NpHBr2 [P63/mmc, #194] / r2SCAN+rVV10 / mean Bader basin volume (Np) 19.9 Å³ / mean Bader basin volume (H) 7.3 Å³ / mean Bader basin volume (Br) 33.8 Å³
Ba4SbTe2I [P2/m] / r2SCAN+rVV10 shifted to the HSE06 gap / refractive index at 589 nm (at 49° from c) 2.63 / refractive index at 589 nm (along b) 2.74 / refractive index at 589 nm (at 30° from a) 2.81
(C4H4N2)(C2I2F4) [P-1, #2] / r2SCAN+rVV10 / energy above hull 342 meV/atom / cohesive energy 4.40 eV/atom / density 2.84 g/cm³ / formation energy with spin-orbit coupling -0.423 eV/atom
Rb3NpSe4 [P2/c, #13] / r2SCAN+rVV10 / electron effective mass 4.70 m_e
Y5AlSi2 [I4/mcm, #140] / r2SCAN / bulk over shear modulus 1.48 / longitudinal sound speed 5.11 km/s / transverse sound speed 3.05 km/s / mean sound speed 3.38 km/s / Debye temperature 342 K / minimum lattice thermal conductivity 0.72 W/(m K)
Cs2AlBS4 [Fddd, #70] / r2SCAN+rVV10 / quadrupole coupling size (Al) 3.64 MHz / highest NQR line (Al) 1.09 MHz / field gradient Vzz (B) 0.095 ×10²¹ V/m² / field gradient's asymmetry (B) 0.57 / quadrupole coupling size (B) 0.094 MHz / highest NQR line (B) 0.049 MHz
Ba4GaNb3O12 [Im-3m] / r2SCAN / electrons per atom (filled shells, Nb 4d) 2.8 / band centre from the Fermi level (filled shells, Nb 4d) -5.60 eV / electrons per atom (filled shells, O 2p) 5.0 / band centre from the Fermi level (filled shells, O 2p) -5.19 eV
Cu3AuS2 [P1, #1] / r2SCAN / shear modulus 19.3 GPa / Young's modulus 52.4 GPa / Poisson ratio 0.36 / density 7.13 g/cm³ / hydrostatic bulk modulus 50.7 GPa / universal anisotropy index 3.1
Sc5Au4Ga [P4/mmm, #123] / r2SCAN / shear modulus 39.6 GPa / Young's modulus 106 GPa / Poisson ratio 0.34 / density 9.33 g/cm³ / hydrostatic bulk modulus 109 GPa / universal anisotropy index 1.0
RuIrF6 [P312, #149] / r2SCAN shifted to the HSE06 gap / refractive index at 589 nm (across c) 2.22 / refractive index at 589 nm (along c) 2.32
SrCaMgGa [F-43m, #216] / r2SCAN / volume 29.5 Å³/atom
GdCuZn2 [Cmcm, #63] / r2SCAN / plasma frequency 4.22 eV / rms Fermi velocity 4.87 ×10⁵ m/s / resistivity times mean free path 14.6 ×10⁻¹⁶ Ω m² / lowest plasma frequency 3.71 eV / highest plasma frequency 4.62 eV / resistivity times mean free path along best axis 12.1 ×10⁻¹⁶ Ω m²
Sr2Ca2Sb2O [I4/mmm, #139] / r2SCAN+rVV10 / distance to the next valence band 0.00 eV
Pd8Sb [I4/mmm, #139] / r2SCAN / plasma frequency 4.81 eV / rms Fermi velocity 3.66 ×10⁵ m/s / resistivity times mean free path 9.39 ×10⁻¹⁶ Ω m² / lowest plasma frequency 4.68 eV / highest plasma frequency 5.06 eV / resistivity times mean free path along best axis 8.64 ×10⁻¹⁶ Ω m²
Ba3Rh2Sn4 [C2/m, #12], Mössbauer signal from 119Sn nuclei / r2SCAN / mean isomer shift against CaSnO3 or SnO2 2.02 mm/s
TcPoF6 [C2/m, #12] / r2SCAN+rVV10 / hole density of states mass 6.3 m_e / effective density of valence states at 300 K 3.9e+20 per cm³ / distance to the next valence band of its spin 0.03 eV
Rb2Mg3S4 [Ibam, #72] / r2SCAN+rVV10 / electron mass (along a) 0.29 m_e / electron mass (along b) 0.32 m_e / electron mass (along c) 0.33 m_e
Cs2NiCrSe4 [C2/c] / r2SCAN+rVV10 shifted to the HSE06 gap / refractive index at long wavelengths 2.56 / electronic permittivity 6.55 / refractive index at 589 nm 3.29 / birefringence at long wavelengths 0.441 / birefringence at 589 nm 1.697 / onset of direct absorption at 1 per μm 1.46 eV
Rb2GdYO4 [P-3m1, #164], Mössbauer signal from 155Gd nuclei / r2SCAN / isomer shift against a source in SmPd3 (Gd) 0.50 mm/s / quadrupole coupling (Gd) 7.62 mm/s / field gradient Vzz (Gd) 17.3 ×10²¹ V/m² / field gradient's asymmetry (Gd) 0.00
SrInSn2 [P4/mmm, #123] / r2SCAN / states at the Fermi level per eV per atom of its element (Sr 4d) 0.45 / states at the Fermi level per eV per atom of its element (In 5s) 0.14 / states at the Fermi level per eV per atom of its element (In 5p) 0.18 / states at the Fermi level per eV per atom of its element (Sn 5s) 0.041 / states at the Fermi level per eV per atom of its element (Sn 5p) 0.43
Y5CoRh4 [P4/mmm, #123] / r2SCAN / calculated band gap 0.00 eV
Dy2CoGe2 [C2/m] / r2SCAN / volume 19.6 Å³/atom
La6CuIn5 [Cmmm, #65] / r2SCAN / colour CIELAB (L*) 81 / colour CIELAB (a*) -4 / colour CIELAB (b*) 2 / colour CIELAB (C*) 5
BaCa2Ti2H14 [I4/mmm] / r2SCAN / shear modulus 40.7 GPa / Young's modulus 99.3 GPa / Poisson ratio 0.22 / density 2.96 g/cm³ / hydrostatic bulk modulus 58.3 GPa / universal anisotropy index 0.11
LaNiIrO6 [P312] / r2SCAN+U / largest spin moment within a sphere 1.04 μB
MnNiSi2 [Cm] / r2SCAN / states at the Fermi level per eV per atom of its element (Mn 3d) 0.37 / states at the Fermi level per eV per atom of its element (Ni 3d) 0.037 / states at the Fermi level per eV per atom of its element (Si 3p) 0.023
La3AlS6 [Cmc21, #36] / r2SCAN+rVV10 / shear modulus 25.0 GPa / Young's modulus 66.3 GPa / Poisson ratio 0.33 / density 4.08 g/cm³ / hydrostatic bulk modulus 63.9 GPa / universal anisotropy index 0.26
RbOsO3 [P63/mmc, #194] / r2SCAN / distance to the next valence band of its spin 0.00 eV
CaLaPtCu [Amm2, #38] / r2SCAN / plasma frequency 3.64 eV / rms Fermi velocity 4.17 ×10⁵ m/s / resistivity times mean free path 17.2 ×10⁻¹⁶ Ω m² / lowest plasma frequency 2.53 eV / highest plasma frequency 4.23 eV / resistivity times mean free path along best axis 13.5 ×10⁻¹⁶ Ω m²
BaPt3As [Cmcm, #63] / r2SCAN / unscreened plasma energy of free electrons 3.41 eV / least unscreened plasma energy over polarisations 2.35 eV / lowest plasmon 23.91 eV / sunlight absorbed by an opaque piece 47 % / daylight through a 10 nm film 27 % / width of hyperbolic range 0.00 eV
Pd7SnAs2 [I4/mmm, #139] / r2SCAN / shear modulus 27.5 GPa / Young's modulus 78.0 GPa / Poisson ratio 0.42 / density 10.2 g/cm³ / hydrostatic bulk modulus 155 GPa / universal anisotropy index 5.2
HfTi2Ni3PdAs4 [Pm] / r2SCAN / formation energy -0.75 eV/atom